Calculated properties

[PBEsol on HSE06 geometries] polar-oriented GaN with SiO2 overlayers, Ga dangling bond (backed by three N) with Si in place of the Ga (charge +2; 1.3 Å into the GaN from the interface at the Ga face (0001) of GaN; nearest its centre are Si at 0.0 Å, N at 1.7 Å and N at 1.7 Å) in a stack (remark: atoms' shifts narrowly missed their lab check; one small model of the interface): defect-induced N 1s BE shift without final-state effects (mean of 2 atoms 1.7 Å from the defect center, lower signed value of the 2 site types there) = 1.64 eV, defect-induced initial-state N 1s binding-energy shift for one atom 1.7 Å from the defect center (higher-valued of 2 site types at that distance) = 1.79 eV, initial-state contribution to the defect-induced N 1s binding-energy shift of an atom 2.6 Å from the defect's center = 1.19 eV, mean defect-induced chemical shift of the gallium 2p binding energy (initial state, 2 atoms at 2.8 Å from the defect centre) = 1.23 eV, initial-state contribution to the defect-induced Ga 2p binding-energy shift of an atom 2.9 Å from the defect's center = 1.29 eV, defect-induced initial-state Ga 2p binding-energy shift for one atom 3.2 Å from the defect center (lower-valued of 2 site types at that distance) = 1.02 eV
[PBEsol on HSE06 geometries] SiO2 film on Si3N4, N dangling bond (backed by two Si) with Se in place of the N (charge +2; 5.3 Å into the amorphous Si3N4 from the interface; nearest its centre are Se at 0.0 Å, N at 1.9 Å and Si at 2.3 Å) in a stack (remark: atoms' shifts narrowly missed their lab check; one small model of the interface): defect-induced initial-state N 1s binding-energy shift for one atom 3.2 Å from the defect center (lower-valued of 2 site types at that distance) = 0.64 eV, defect-induced initial-state N 1s binding-energy shift for one atom 3.2 Å from the defect center (higher-valued of 2 site types at that distance) = 1.02 eV, defect-induced initial-state N 1s binding-energy shift for one atom 3.4 Å from the defect center (lower-valued of 2 site types at that distance) = 0.98 eV, defect-induced initial-state N 1s binding-energy shift for one atom 3.4 Å from the defect center (higher-valued of 2 site types at that distance) = 1.14 eV, initial-state contribution to the defect-induced Si 2p binding-energy shift of an atom 3.4 Å from the defect's center = 1.05 eV, defect-induced initial-state N 1s binding-energy shift for one atom 3.5 Å from the defect center (lower-valued of 2 site types at that distance) = 0.99 eV
[PBEsol on r²SCAN geometries] amorphous Ta2O5 sandwiched between TiN(001) electrodes with 5.2 additional O atoms/nm², interstitial H (2.4 Å into the amorphous Ta2O5 from the electrode's outer plane; nearest its centre are H at 0.0 Å, O at 1.0 Å and O at 2.3 Å) in a stack (remark: atoms' shifts narrowly missed their lab check; one small model of the interface): initial-state contribution to the defect-induced N 1s binding-energy shift of an atom 3.1 Å from the defect's center = 0.07 eV, initial-state contribution to the defect-induced O 1s binding-energy shift of an atom 3.1 Å from the defect's center = -0.01 eV, mean defect-induced chemical shift of the oxygen 1s binding energy (initial state, 3 atoms at 3.2 Å from the defect centre) = 0.02 eV, initial-state contribution to the defect-induced Ti 2p binding-energy shift of an atom 3.2 Å from the defect's center = 0.04 eV, initial-state contribution to the defect-induced O 1s binding-energy shift of an atom 3.4 Å from the defect's center = 0.02 eV, initial-state contribution to the defect-induced O 1s binding-energy shift of an atom 3.5 Å from the defect's center = 0.21 eV